First-principles data

| crystal | case | theory | remark | Ea (from the adsorbed state) [eV] | E(TS) − E(separated reactants) [eV] | ΔE‡_rev (adsorbed products → TS) [eV] | overall barrier for reaction and desorption, taken as the largest uphill energy difference from any earlier to any later state [eV] |
|---|---|---|---|---|---|---|---|
| α-cristobalite SiO2(101) with 4.9 single silanols per nm² | reaction O-H* + SiMe3(NHSiMe3) + H2O → O-SiMe3* + SiMe3(NH2) + H2O (first ligand exchange), 1.63 nm² cell | rev-vdW-DF2//r2SCAN+rVV10 | r2SCAN+rVV10 missed its lab check on barriers; a lower path may exist | 0.97 | -0.53 | 1.69 | 1.50 |